{"compound": "cubic PtSSn", "space_group": "P2₁3", "method": "r²SCAN+rVV10", "mh* along the heaviest direction [m₀]": 0.38, "vertical energy spacing from the valence band edge to the next band below [eV]": 0.63, "smallest vertical gap to the next band up among states near the conduction band edge [eV]": 0.07, "minimum splitting between the top two valence bands near the VBM [eV]": 0.26, "energy separation between the CBM and the opposite-spin conduction band edge [eV]": 0.00, "abs(Ev↑ − Ev↓) [eV]": 0.00}
{"compound": "SiTe2", "space_group": "I-42d", "method": "r²SCAN+rVV10", "mh* along the heaviest direction [m₀]": 0.69, "vertical energy spacing from the valence band edge to the next band below [eV]": 0.46, "smallest vertical gap to the next band up among states near the conduction band edge [eV]": 0.00, "minimum splitting between the top two valence bands near the VBM [eV]": 0.39}